{"compound": "rock-salt lead monoselenide", "space_group": "Fm-3m, No. 225", "system": "neutral oxygen in an interstitial position (O_i), 32-atom supercell, Pb-rich conditions", "method": "DFT (PBEsol)", "formation energy E_f [eV]": -0.06}
{"compound": "TiMoSi2", "space_group": "P21/m, No. 11", "method": "DFT-LDA", "minimum nearest-neighbour distance [Å]": 2.472}